DFT results

Q: What does transition-state theory on HSE06-D3(BJ)//r2SCAN+rVV10 give for the reaction [C4H9O3P]H* + HfCl4 → [C4H9O3P]HfCl3* + HCl at a full inhibitor layer of butylphosphonic acid (bound by BuPO3H2 + OH* → PC4H10O3* + H2O; 3.4 per nm²) on amorphous SiO2 with 4.1 OH per nm² (1.45 nm² cell, gas at 10 Pa) (remark: not checked against measurements; a chelated product may be lower; one patch of a glass that a learned potential made; the separated products may be too high; the slab has a lower form; with estimated vibrations)?
A: The −kB d ln k_des/d(1/T) of the gaseous product at 250 °C is 0.33 eV and the log10 k in s⁻¹ for the product desorption step at 250 °C is 12.2.

Task: estimate the transition-state theory on HSE06-D3(BJ)//r2SCAN+rVV10 result for the reaction Ru(chd)(CO)3 → Ru(chd)(CO)2* + CO (Ru(chd)(CO)3 = tricarbonyl(1,3-cyclohexadiene)ruthenium) on a-Si3N4 slab terminated by NH2 (4.3 nm⁻²) and NH (4.3 nm⁻²) (10 Pa gas pressure, 1.16 nm² cell) (remark: not checked against measurements; its edge-sharing tetrahedra may be unusually reactive; one patch of a glass that a learned potential made; the slab has a lower form).
Answer: −kB d ln k_des/d(1/T) of the gaseous product at 250 °C 0.12 eV and log10 k in s⁻¹ for the product desorption step at 250 °C 12.9

Task: estimate the transition-state theory on HSE06-D3(BJ)//r2SCAN+rVV10 result for the reaction OH* + iPrOH → OiPr* + H2O (iPrOH = isopropanol) on amorphous HfO2 with 6.7 OH per nm² (1.19 nm² cell, gas at 10 Pa) (remark: not checked against measurements; one patch of a glass that a learned potential made).
Answer: −kB d ln k_des/d(1/T) of the gaseous product at 250 °C 0.77 eV and log10 k in s⁻¹ for the product desorption step at 250 °C 8.7